First-principles data

chalcopyrite CdGeAs2 (I-42d, no. 122), temperature: 300 | HSE06 hybrid DFT | share of the heat-carrying phonons' scattering that is by four-phonon collisions at 300 K by the Boltzmann equation in HSE06 12.1 % | free path beyond which half of the heat is carried at 300 K by the Boltzmann equation in HSE06 255.5 nm
trigonal Mn2MgSb2 (P-3m1, no. 164) | HSE06 hybrid DFT | calculated band gap 1.1 eV
tetragonal GaZnNi (P42/mmc, no. 131) | r2SCAN meta-GGA | formation energy -0.3 eV per atom
cubic Bi3Al4As (P-43m, no. 215) | r2SCAN+rVV10 | density 5.74 g/cm³ | energy above competing phases 62 meV/atom | cohesive energy 3.30 eV/atom
La3Cu2Ge4 (C2/m) | r2SCAN meta-GGA | width of the hyperbolic range of photon energy 0.00 eV | chroma C* 2 | lightness L* 72 | redness a* 2 | yellowness b* 2 | least plasma energy over polarisations 1.58 eV
hexagonal ordered Ba0.5Sr0.5MnO3 (P63/mmc, no. 194) | r2SCAN+U | formation energy -2.5 eV per atom
monoclinic Zn3NiSr4 (Pm, no. 6), wavelength: 555, thickness: 200 | r2SCAN meta-GGA | yellowness b* 4 | chroma C* 4 | share of sunlight that a flat surface absorbs 34 % | transmittance of daylight through a film 200 nm thick 0.00 % | width of the hyperbolic range of photon energy 0.00 eV | contrast of the reflectance between polarisations at 555 nm 24 points
tetragonal Ni6SbTe2 (I4mm, no. 107) | r2SCAN+rVV10 | bulk modulus 127 GPa
beta-PbO2 (2 1 0) | r2SCAN meta-GGA | surface energy 1.0 J/m²
HfTi2O (C2/c) | r2SCAN meta-GGA | net magnetic moment 0.0 μB per atom
tetragonal NdNaO2 (I41/amd, no. 141) | PBEsol, with HSE06's band energies | acoustic phonons' share of the electrons' resistance, to the nearest 5% 0.00 % | momentum relaxation time of electrons 21 fs | electron mobility from full matrix elements, along the best axis 89 cm²/(V s) | size of the Seebeck coefficient with 10¹⁸ electrons per cm³, by that model 330 μV/K | electrons' density-of-states mass on HSE06's bands 0.41 mₑ | electron mobility in the basal plane, where the crystal is tetragonal, trigonal or hexagonal 89 cm²/(V s)
half-Heusler RhScTe | HSE06 hybrid DFT | calculated least direct gap 1.07 eV
orthorhombic AuSc3 (Cmcm, no. 63) | DFT (PBEsol) | density 6.37 g/cm³ | energy above competing phases 74 meV/atom | states at Fermi level 1.42 per eV per atom
monoclinic Ir2Ca2Si2B (C2/m, no. 12) | r2SCAN meta-GGA | share of the positive part of the expansion at 300 K that modes with a negative Grüneisen parameter cancel, by r2SCAN 0.00 % | mean linear thermal expansion at 300 K in the full quasi-harmonic approximation by r2SCAN 9.5 10⁻⁶/K
rhombohedral VAlO3 (R-3, no. 148), temperature: 300, mass of: V, mass: 27.0 | Boltzmann equation in the hybrid HSE06, with V's mass set to 27 (remark: without scattering by spins) | lattice thermal conductivity along b at 300 K by the Boltzmann equation in HSE06, with one element's mass changed 25.25 W/(m K) | lattice thermal conductivity along c at 300 K by the Boltzmann equation in HSE06, with one element's mass changed 25.89 W/(m K)
MgSn2O5 (Cc), temperature: 300 | r2SCAN meta-GGA | lattice thermal conductivity in its best direction at 300 K by the Boltzmann equation in r2SCAN 10.59 W/(m K) | mean lattice thermal conductivity with one isotope of each element at 300 K by the Boltzmann equation in r2SCAN 9.70 W/(m K) | share of the heat-carrying phonons' scattering that is by four-phonon collisions at 300 K by the Boltzmann equation in r2SCAN 5.5 % | free path beyond which half of the heat is carried at 300 K by the Boltzmann equation in r2SCAN 64.2 nm | lattice thermal conductivity along a at 300 K by the Boltzmann equation in r2SCAN 8.71 W/(m K) | lattice thermal conductivity along b at 300 K by the Boltzmann equation in r2SCAN 9.51 W/(m K)